DFT results

compound; system; method; remark; pseudocubic lattice parameter, shortest axis [Å]; intermediate edge length of the pseudocubic cell [Å]; length of the longest pseudocubic cell edge [Å]
Gd:Hf₀.₅Zr₀.₅O₂ in the antipolar Pbca phase, 6.25 cation% Gd, with compensating V_O on 1.56% of O sites; clamped to the polar phase's (111) plane at 0% biaxial strain, in its own lowest orientation, one quasi-random Hf15Zr15Gd2O63 cell; r2SCAN+rVV10; not checked against measurements; 5.037; 5.097; 5.258
Hf₀.₅Zr₀.₅O₂ (T phase, P42/nmc symmetry); clamped to the polar phase's (111) plane at -1% biaxial strain, in its own lowest orientation, one quasi-random Hf16Zr16O64 cell; r²SCAN; not checked against measurements; 5.063; 5.065; 5.218
Pbcn-phase HfO₂ with Te substituting 6.25% of the cations; stress-free, one quasi-random Hf30Te2O64 cell; r²SCAN; not checked against measurements; 4.933; 5.239; 5.736
antipolar orthorhombic (Pbca) HfO2 with Ta on 12.5% of the cation sites and compensating vacancies on 3.12% of the cation sites; stress-free, one quasi-random Hf27Ta4O64 cell; r²SCAN; not checked against measurements; 4.984; 5.054; 5.213
P42/nmc-phase HfO₂ whose cation sites are 12.5% Al and whose O sites are 3.12% vacant, the vacancies compensating the dopant; clamped to the polar phase's (111) plane at +2% biaxial strain, in its own lowest orientation, one quasi-random Hf28Al4O62 cell; LDA; "not checked against measurements; the tetragonal cell is distorted, and is tetragonal only on average"; 5.011; 5.017; 5.168
tetragonal (P42/nmc) Hf0.5Zr0.5O2 with Al on 6.25% of the cation sites and compensating vacancies on 1.56% of the O sites; clamped to the polar phase's (111) plane at +1% biaxial strain, in its own lowest orientation, one quasi-random Hf15Zr15Al2O63 cell; LDA; "not checked against measurements; the tetragonal cell is distorted, and is tetragonal only on average"; 5.012; 5.013; 5.138
polar Pca2₁ ZrO₂ containing Ba on 3.12% of cation sites together with compensating O-site vacancies on 1.56% of O sites; clamped to the polar phase's (001) plane at -1% biaxial strain, in its own lowest orientation, one quasi-random Zr31BaO63 cell; LDA; not checked against measurements; 4.967; 5.092; 5.180
polar Pca2₁ ZrO₂ containing Sr on 3.12% of cation sites together with compensating O-site vacancies on 1.56% of O sites; clamped to the polar phase's (001) plane at -3% biaxial strain, in its own lowest orientation, one quasi-random Zr31SrO63 cell; PBEsol; not checked against measurements; 4.904; 5.109; 5.327
Al-doped m-Hf₀.₇₅Zr₀.₂₅O₂ (P21/c), 12.5 cat% Al, with 3.12% compensating O vacancies; stress-free, one quasi-random Hf21Zr7Al4O62 cell; HSE06; not checked against measurements; 5.096; 5.107; 5.320
P42/nmc-phase HfO₂ whose cation sites are 6.25% Ca and whose O sites are 3.12% vacant, the vacancies compensating the dopant; stress-free, one quasi-random Hf30Ca2O62 cell; r²SCAN; "not checked against measurements; the tetragonal cell is distorted, and is tetragonal only on average"; 5.102; 5.103; 5.147
Gd/Ta-codoped ZrO₂ in the antipolar Pbca phase, 12.5 cation% Gd and 12.5 cation% Ta; stress-free, one quasi-random Zr24Gd4Ta4O64 cell; PBEsol; not checked against measurements; 5.048; 5.099; 5.260
antipolar orthorhombic Pbca Hf₀.₂₅Zr₀.₇₅O₂ with 4.69% uncompensated O vacancies on the O sites; stress-free, one quasi-random Zr24Hf8O61 cell; r2SCAN+rVV10; not checked against measurements; 5.025; 5.043; 5.250
tetragonal (P42/nmc) ZrO₂ with uncompensated O vacancies on 1.56% of the O sites; clamped to the polar phase's (111) plane at 0% biaxial strain, in its own lowest orientation, Zr32O63 cell; LDA; not checked against measurements; 5.030; 5.031; 5.128
polar orthorhombic (Pca21) HfO2 with Ba on 3.12% of the cation sites and compensating vacancies on 1.56% of the O sites; clamped to the polar phase's (001) plane at +2% biaxial strain, in its own lowest orientation, one quasi-random Hf31BaO63 cell; LDA; not checked against measurements; 4.920; 5.078; 5.306
Gd-doped m-ZrO₂ (P21/c), 6.25 cat% Gd, with 1.56% compensating O vacancies; clamped to the polar phase's (001) plane at 0% biaxial strain, in its own lowest orientation, one quasi-random Zr30Gd2O63 cell; LDA; not checked against measurements; 5.043; 5.216; 5.275
P42/nmc-phase Hf₀.₅Zr₀.₅O₂ whose cation sites are 12.5% Sc and whose O sites are 3.12% vacant, the vacancies compensating the dopant; clamped to the polar phase's (001) plane at 0% biaxial strain, in its own lowest orientation, one quasi-random Hf14Zr14Sc4O62 cell; r2SCAN+rVV10; not checked against measurements; 5.044; 5.055; 5.216
Ce-doped antipolar orthorhombic Pbca HfO₂ with 6.25% of the cation sites occupied by Ce; clamped to the polar phase's (001) plane at -3% biaxial strain, in its own lowest orientation, one quasi-random Hf30Ce2O64 cell; PBEsol; not checked against measurements; 4.894; 5.090; 5.284
polar Pca2₁ HfO₂ containing Ca on 3.12% of cation sites together with compensating O-site vacancies on 1.56% of O sites; clamped to the polar phase's (111) plane at +2% biaxial strain, in its own lowest orientation, one quasi-random Hf31CaO63 cell; r2SCAN+rVV10; not checked against measurements; 5.065; 5.094; 5.282
P42/nmc-phase Hf₀.₅Zr₀.₅O₂ whose cation sites are 12.5% Sm and whose O sites are 3.12% vacant, the vacancies compensating the dopant; stress-free, one quasi-random Hf14Zr14Sm4O62 cell; LDA; "not checked against measurements; the tetragonal cell is distorted, and is tetragonal only on average; nearer to cubic than to tetragonal"; 5.080; 5.091; 5.092
(Al, Ta) co-doped monoclinic ZrO₂ (P21/c) with 6.25% Al and 6.25% Ta on the cation sites; stress-free, one quasi-random Zr28Al2Ta2O64 cell; r2SCAN+rVV10; not checked against measurements; 5.106; 5.157; 5.311
non-polar orthorhombic HfO₂ (space group Pbcn) co-doped with 3.12 cat.% In and 3.12 cat.% Nb; stress-free, one quasi-random Hf30InNbO64 cell; r2SCAN+rVV10; not checked against measurements; 4.898; 5.203; 5.717
P21/c-phase HfO₂ with an uncompensated oxygen-vacancy concentration of 1.56% of oxygen sites; clamped to the polar phase's (111) plane at -2% biaxial strain, in its own lowest orientation, Hf32O63 cell; r2SCAN+rVV10; "not checked against measurements; the monoclinic phase is strongly distorted"; 5.011; 5.143; 5.332
Ce-substituted ZrO₂ with the tetragonal P42/nmc structure and an Ce cation fraction of 6.25%; clamped to the polar phase's (001) plane at 0% biaxial strain, in its own lowest orientation, one quasi-random Zr30Ce2O64 cell; PBEsol; not checked against measurements; 5.077; 5.084; 5.274
Si-substituted HfO₂ with the tetragonal P42/nmc structure and an Si cation fraction of 6.25%; clamped to the polar phase's (111) plane at +2% biaxial strain, in its own lowest orientation, one quasi-random Hf30Si2O64 cell; PBEsol; "not checked against measurements; the tetragonal cell is distorted, and is tetragonal only on average"; 5.022; 5.115; 5.188